Simulation summary

(101) surface of α-cristobalite SiO2 with a single-silanol density of 4.9 nm⁻², C atom (in C9H23Al2O2; bonded to 3 H and Al; one of 3 alike) of the adsorbed product of the step O-SiMe3* + [AlMe2(OiPr)]2 → O-Al2Me3(OiPr)2* + SiMe4 (earlier: SiMe3(NMe2) binds at O-H and loses NMe2 as HNMe2), coverage 0.61 per nm² | PBEsol ΔSCF on r2SCAN+rVV10 geometries (remark: not checked against measurements; the product may have lower forms) | core-level C 1s binding-energy shift (relative to C bonded to 3 H and Al in gaseous [AlMe2(OiPr)]2): -0.01 eV